Calculated properties

## indium gallium oxide (amorphous, 1 In per 2 Ga), Ga atom (bonded to 4 O at 1.76 to 1.92 Å), defect-free, quenched sample 7
HSE06 on r2SCAN geometries results
remark: such values missed their lab check; a learned potential made the glass; the sign means little, as η is near 1
C_Q(⁷¹Ga): 19.9 MHz

## gallium zinc oxide (amorphous, 1 Ga per 1 Zn), Ga atom (bonded to 4 O at 1.79 to 1.88 Å), defect-free, quenched sample 6
HSE06 on r2SCAN geometries results
remark: such values missed their lab check; a learned potential made the glass
C_Q(⁷¹Ga): -20.6 MHz

## indium gallium oxide (amorphous, 2 In per 1 Ga), Ga atom (bonded to 4 O; to 5 O without the defect; 2.07 Å from the defect) at an O vacancy holding one H (charge -1; as H on metal; the missing O was bonded to 3 In and 1 Ga; nearest metals In at 1.9 Å, Ga at 2.1 Å, In at 2.1 Å, In at 2.6 Å and In at 3.3 Å)
r2SCAN results
remark: such values missed their lab check; a learned potential made the glass; the structure isn't a minimum in HSE06; it may ionize in a larger cell; metals trap two of the electrons, and in HSE06 such forms are almost never as stable as charge +1
C_Q(⁷¹Ga): 19.7 MHz
asymmetry parameter of the nuclear quadrupole interaction: 0.49

## gallium zinc oxide (amorphous, 5 Ga per 1 Zn), Ga atom (bonded to 4 O at 1.81 to 1.88 Å) (the highest in coupling of 3 such), defect-free, quenched sample 5
r2SCAN results
remark: such values missed their lab check; a learned potential made the glass
C_Q(⁷¹Ga): 22.7 MHz
asymmetry parameter of the nuclear quadrupole interaction: 0.74

## amorphous InGaZnO_x (In/Ga/Zn molar ratio 1/3/2), Ga atom (bonded to 5 O; to 4 O without the defect; 3.92 Å from the defect) at an O vacancy with one H 2.1 Å away (charge -1; as H on metal; the missing O was bonded to 1 In, 1 Ga and 1 Zn; the metals nearest to the vacant site are Zn at 1.5 Å, Ga at 1.6 Å, In at 2.4 Å, Ga at 3.1 Å and Zn at 3.3 Å)
LAK on r2SCAN geometries results
remark: such values missed their lab check; a learned potential made the glass; the structure isn't a minimum in HSE06; metals trap two of the electrons, and in HSE06 such forms are almost never as stable as charge +1; the sign means little, as η is near 1
C_Q(⁷¹Ga): 9.0 MHz

## Ga2O3 (amorphous), Ga atom (bonded to 6 O at 1.91 to 2.30 Å), defect-free, quenched sample 7
HSE06 on r2SCAN geometries results
remark: such values missed their lab check; a learned potential made the glass; the sign means little, as η is near 1
C_Q(⁷¹Ga): 11.9 MHz

## amorphous InGaZnO_x (In/Ga/Zn molar ratio 1/4/1), Ga atom (bonded to 4 O; 2.93 Å from the defect) at interstitial H (charge -1; as H on metal; nearest metals Zn at 1.7 Å, In at 1.8 Å, Ga at 2.8 Å, Ga at 2.9 Å and Ga at 3.4 Å)
r2SCAN results
remark: such values missed their lab check; a learned potential made the glass; usually not the lowest form at this charge; the sign means little, as η is near 1
C_Q(⁷¹Ga): 17.3 MHz
asymmetry parameter of the nuclear quadrupole interaction: 0.97

## InGaZnO4 quenched into the amorphous state at 3 K ps⁻¹, Ga atom (with a share of the trapped electrons; neighbours O at 1.85, 1.93 and 2.03 Å; nearest metal Ga at 2.54 Å; 1.59 Å from the defect) at an O vacancy with one H 2.2 Å away (charge -1; as H on metal; the missing O was bonded to 2 Ga and 1 Zn; the metals nearest to the vacant site are Ga at 1.6 Å, Ga at 1.6 Å, Zn at 2.1 Å, Ga at 3.2 Å and Zn at 3.4 Å)
r2SCAN results
remark: such values missed their lab check; a learned potential made the glass; metals trap two of the electrons, and in HSE06 such forms are almost never as stable as charge +1
C_Q(⁷¹Ga): -28.0 MHz
asymmetry parameter of the nuclear quadrupole interaction: 0.55

## amorphous InGaZnO_x (In/Ga/Zn molar ratio 2/3/1), Ga atom (bonded to 4 O; 3.29 Å from the defect) at an O vacancy (charge +2; the missing O was bonded to 2 In and 2 Ga; nearest metals Ga at 2.2 Å, In at 2.4 Å, In at 2.5 Å, Ga at 3.0 Å and Ga at 3.3 Å)
r2SCAN results
remark: such values missed their lab check; a learned potential made the glass
C_Q(⁷¹Ga): 21.5 MHz
asymmetry parameter of the nuclear quadrupole interaction: 0.43

## indium gallium oxide (amorphous, 1 In per 5 Ga), Ga atom (with a share of the trapped electrons; neighbours O at 1.92, 1.93, 1.97 and 2.11 Å; nearest metal Ga at 2.50 Å; 1.78 Å from the defect) at an O vacancy holding one H (charge -1; as H on metal; the missing O was bonded to 3 Ga; nearest metals Ga at 1.8 Å, Ga at 1.8 Å, Ga at 2.0 Å, Ga at 3.3 Å and Ga at 3.6 Å)
r2SCAN results
remark: such values missed their lab check; a learned potential made the glass; metals trap two of the electrons, and in HSE06 such forms are almost never as stable as charge +1
C_Q(⁷¹Ga): 23.4 MHz
asymmetry parameter of the nuclear quadrupole interaction: 0.78

## amorphous InGaZnO_x (In/Ga/Zn molar ratio 3/2/1), Ga atom (bonded to 6 O; to 5 O without the defect; 3.58 Å from the defect) at an O vacancy with one H 6.8 Å away (charge +1; as H on metal; the missing O was bonded to 2 In, 1 Ga and 1 Zn; the metals nearest to the vacant site are Zn at 1.9 Å, In at 1.9 Å, Ga at 2.3 Å, In at 2.5 Å and In at 3.4 Å)
LAK on r2SCAN geometries results
remark: such values missed their lab check; a learned potential made the glass; includes a lasting rearrangement of the glass
C_Q(⁷¹Ga): -10.9 MHz

## gallium zinc oxide (amorphous, 2 Ga per 1 Zn), Ga atom (bonded to 4 O; 3.79 Å from the defect) at an O vacancy (charge 0; the missing O was bonded to 3 Ga; nearest metals Ga at 1.5 Å, Ga at 1.9 Å, Ga at 2.2 Å, Ga at 3.1 Å and Zn at 3.4 Å)
r2SCAN results
remark: such values missed their lab check; a learned potential made the glass; includes a lasting rearrangement of the glass
C_Q(⁷¹Ga): 7.4 MHz
asymmetry parameter of the nuclear quadrupole interaction: 0.42